First-principles data

* gaseous HfCl3(NMe2), name: trichloro(dimethylamido)hafnium: ωB97X-D3(BJ) widest angle at hafnium between Hf–Cl and Hf–N bonds 108 deg
* gaseous HfCl4(NCMe)⁻, doublet, anion of: (acetonitrile)tetrachlorohafnium: ωB97X-D3(BJ) widest angle at hafnium between Hf–Cl and Hf–N bonds 169 deg